Calculated properties

Na8CmSi6O18 (space group R-3m)
functional: r2SCAN
Cm 6d orbital occupancy per atom: 1.4
occupied Cm 6d band center relative to the VBM: -3.47 eV
Cm 5f orbital occupancy per atom: 6.8
occupied Cm 5f band center relative to the VBM: -1.57 eV
n(Si 3p) per atom summed over filled states: 0.9
VBM-referenced center of mass of the occupied Si 3p partial DOS: -4.51 eV

CaIr4As12 (space group Im-3)
functional: r2SCAN
volume-specific absorption cross-section σ_abs/V of a small sphere in H₂O (400–700 nm): 4.8 μm²/μm³
volume-specific absorption cross-section σ_abs/V of a small sphere in H₂O (700–1350 nm): 2.7 μm²/μm³

Nb4GaC3 (space group P6_3/mmc)
functional: r2SCAN
lightness (L*): 81
CIELAB a*: 0.00
b*: 2
chroma in the CIE L*a*b* colour space: 2

NaTl2InF6 (space group Fm-3m)
functional: r2SCAN
electric field gradient Vzz at Na: 0.00 ×10²¹ V/m²
electric field gradient Vzz at Tl: 0.00 ×10²¹ V/m²
electric field gradient Vzz at In: 0.00 ×10²¹ V/m²
electric field gradient Vzz at F: 6.27 ×10²¹ V/m²
fluorine electric field gradient (EFG) asymmetry parameter: 0.00

C9H14Br5Cu2N (space group P-1)
functional: r2SCAN+rVV10
stiffness matrix element C11: 25.0 GPa
stiffness matrix element C12: 10.5 GPa
stiffness matrix element C13: 8.0 GPa
stiffness matrix element C22: 17.8 GPa
stiffness matrix element C23: 9.9 GPa
stiffness matrix element C33: 20.7 GPa

ScGa2AlS6 (space group C2/c)
functional: r2SCAN
formation enthalpy: -1.22 eV/atom

Cs3Tb2DyTe6 (space group C2/m)
functional: r2SCAN+rVV10
energy separation ΔE to the next valence band: 0.00 eV

SrCa2IrO5 (space group Immm)
functional: HSE06
largest unsigned sphere-projected magnetic moment among iridium sites: 0.40 μB
largest unsigned sphere-projected magnetic moment among oxygen sites: 0.31 μB

La3Pt8Sn (space group R3m)
functional: r2SCAN
interband contribution to ε2 at 0.5 eV: 89
interband contribution to ε2 at 0.75 eV: 48
interband contribution to ε2 at 1 eV: 27
interband contribution to ε2 at 1.25 eV: 22
interband contribution to ε2 at 1.5 eV: 22
interband contribution to ε2 at 2 eV: 26

Ba3ZnMo2O9 (space group C2)
functional: r2SCAN+U
⟨V_Bader⟩(Ba): 21.2 Å3
⟨V_Bader⟩(Zn): 8.7 Å3
⟨V_Bader⟩(Mo): 9.3 Å3
⟨V_Bader⟩(O): 12.4 Å3

K2Cu3RuF12 (space group C2)
functional: r2SCAN
effective mass of electrons: 22.00 m_e

ScTiCu4Ga2 (space group P4/mmm)
functional: r2SCAN
average interband ε₂ between 800 and 2500 nm: 20

Ra2Cu(OH)6 (space group P2_1/c)
functional: r2SCAN+U
magnitude of the Cu spin magnetic moment with spin-orbit coupling: 0.70 μB
total spin moment M_spin with spin–orbit coupling (SOC): 1.00 μB per formula unit

Tl2AgCuI4 (space group I-42m)
functional: r2SCAN+rVV10
energy separation ΔE to the next valence band: 0.08 eV

NbCuGa (space group P21/m)
functional: r2SCAN
cell volume per atom: 14.9 Å3/atom

Li2RhOsO6 (space group R3)
functional: r2SCAN
formation enthalpy: -1.41 eV/atom